AlSiS₃ in R3̄; the RPA on parting layers (on PBEsol's orbitals, with r2SCAN+rVV10's spacing and relaxation); exfoliation energy in the random phase approximation 15.7 meV Å⁻²
V₃CrRe₅Al in I4/mmm; r²SCAN; mass density 14.11 g/cm³; cohesive energy 6.16 eV atom⁻¹; DOS at the Fermi level 0.412 per eV per atom
CuTi₁₅O₃₂ in C2/m; r2SCANh; mass density 4.35 g/cm³; energy relative to competing phases 57 meV/atom
GaAl4Sb5 in Cmc21; HSE06 with spin-orbit coupling; HSE06 direct–fundamental gap difference including SOC 0.02 eV; spin–orbit lowering of the HSE06 gap E_g 0.24 eV
Tm4Ir3Pt9 in Pm-3m; r²SCAN; mass density 18.95 g/cm³; energy relative to competing phases 49 meV/atom; DOS at the Fermi level 0.69 per eV per atom
Nb₆AgBi in P4/nmm; r²SCAN; mass density 9.21 g/cm³; energy relative to competing phases 56 meV/atom; cohesive energy 5.44 eV atom⁻¹; DOS at the Fermi level 0.74 per eV per atom
NaLaTe2 in R-3m; r2SCAN+rVV10; mean atomic volume 34.1 A^3/atom
Mg₄HgS₅ in I4̄; r²SCAN; bulk modulus B_0 59 GPa